Simulation summary

r2SCAN+rVV10 run on bare amorphous InGaZnO4, Cl atom (in ClF2; bonded to 2 F, and to O of the surface) of reacted ClF3 (split into ClF2 (on In and O) and F (on Zn)), coverage 0.86 per nm² (remark: one small patch, and a learned potential made the glass; other products may be lower) finished: d_min(Cl–F) = 1.68 Å, maximum Cl–F bond length = 1.96 Å, Cl–O(surf) bond length = 1.60 Å, vertical offset Δz from the highest non-H atom of the pre-adsorption surface = 1.0 Å